Computed values

formula & space group & case & theory & remark & result & measured \\
\hline
In₂Ga₂AlN₅ & R3m & - & PBEsol & - & calculated band-gap energy 0.48 eV & - \\
BeCdPb₂Bi₄ & I4̄ & - & r2SCAN & - & average volume per atom 35.8 Å^3/atom & - \\
HfV₂O & Cmmm & - & MACE-MPA-0 (machine-learned potential) & doubtful: the cell is unstable against strain in DFT & Hill-averaged shear modulus G_H 59.15 GPa; isotropic Young's modulus in the Voigt–Reuss–Hill (VRH) scheme 156.3 GPa; ν_VRH 0.321; polycrystalline longitudinal elastic wave velocity v_l 5.168 km s⁻¹; shear sound speed (polycrystalline) 2.652 km s⁻¹; Debye temperature from elastic constants 361.6 K & - \\
Ta₂NbV₃Mn₆ & Cmmm & - & PBEsol & without LO-TO splitting & highest-frequency Γ mode without LO–TO splitting 348 1/cm & - \\
ZnAl₅ & P1̄ & - & PBEsol & doubtful: the cells may differ in a second way, such as a distortion that only some of them made, so their differences needn't come from the stated change & density of electronic states g(E) within roughly 0.2 eV on either side of the Fermi level 0.365 states/eV per atom; unscreened plasma energy averaged over polarisation directions 10.73 eV; orientation-averaged ρλ product 6.207 10⁻¹⁶ Ω m² & - \\
MgHgSn₂As₃P & P1 & (001) biaxial strain, ε = +1.5% & PET-OMat-S (machine-learned potential) & without LO-TO splitting & highest-frequency Γ mode without LO–TO splitting 316 1/cm & - \\
AuCdI₃ & C2/m & - & PBEsol+D3(BJ) & - & effective mass of electrons 0.17 m₀ & - \\
Hg₃Zn₃Se₄Te₂ & Cm & at 2 GPa & r2SCAN+D3(BJ) & - & calculated band-gap energy 0.41 eV & - \\
CaMnF6 & R-3 & -1.5% uniaxial strain along [0001] & HSE06 & - & lattice constant a 5.599 Å; c-axis length 13.85 Å; calculated density 2.770 g/cm^3; mean nearest-neighbour (NN) spacing 1.856 Å; minimum first-shell coordination distance d_min of Ca 2.262 Å; longest Ca bond length in the first coordination shell 2.262 Å & unstrained CaMnF6 (LiSbF6 type, R-3): a = 5.21, c = 14.13 Å, density = 3.07 g/cm³ (powder, X-ray density) \\
Ti₂Nb₂CN₃ & P4mm & - & HSEsol & - & density of electronic states g(E) within roughly 0.2 eV on either side of the Fermi level 0.310 states/eV per atom & - \\
VRuAs & F-43m & - & r2SCAN & - & enthalpy of formation -0.47 eV per atom & - \\
Nb2VMn3 & P4/mmm & +3% biaxial strain in the (110) plane & PBEsol & - & average volume per atom 13.5 Å^3/atom & - \\
β-MoB & Cmcm & -0.5% biaxial strain in the (010) plane & r2SCAN & without LO-TO splitting & highest-frequency Γ mode without LO–TO splitting 713 1/cm & - \\
MgSnPbAs₂ & Cm & - & PBEsol & - & average volume per atom 24.8 Å^3/atom & - \\
ZrTiN₂ & P6̄m2 & - & PET-OMAD-S (machine-learned potential) & - & C44 114.8 GPa; ν_VRH 0.248; polycrystalline longitudinal elastic wave velocity v_l 7.986 km s⁻¹; shear sound speed (polycrystalline) 4.621 km s⁻¹; Debye temperature from elastic constants 697.0 K & - \\
TaNbPt8 & P4/m & - & r2SCAN+SOC & - & density of electronic states g(E) within roughly 0.4 eV on either side of the Fermi level 0.884 states/eV per atom; mixing energy relative to TaPt₄ and NbPt₄ in the I4/m structure -0.436 meV/atom & - \\